Calculated properties

CoAgAl2 (space group P4/mmm), spins ferromagnetic; LDA (remark: doubtful: it includes the strain energy of another functional's geometry); ΔEf: -0.37 eV/atom
WPt (space group P4/mmm); LDA; electronic density of states near the Fermi level (within about 0.2 eV): 0.723 states/eV per atom; mean Fermi velocity ⟨vF⟩: 4.773 10⁵ m/s